formula, system, method, remark, O 1s XPS binding energy shift (initial-state approximation) referenced to the mean of all O sites in the defect-free film [eV], "initial-state contribution to the O 1s binding energy shift, referenced to the same atom with no defect present [eV]"
amorphous indium-zinc oxide (1:3 In:Zn), "O atom (bonded to 2 In and 2 Zn; 3.33 Å from the defect) at an O vacancy with one H 3.7 Å away (charge -1; as H on metal; the missing O was bonded to 4 Zn; the metals nearest to the vacant site are Zn at 1.3 Å, Zn at 1.7 Å, Zn at 1.7 Å, Zn at 2.8 Å and In at 3.3 Å)", DFT-r2SCAN, "not checked against measurements; a learned potential made the glass; it may ionize in a larger cell; metals trap two of the electrons, and in HSE06 such forms are almost never as stable as charge +1; includes a lasting rearrangement of the glass; without the cell's charged background, about 0.2 eV higher per unit of positive charge; with the core hole its sign may differ", -0.03, -0.03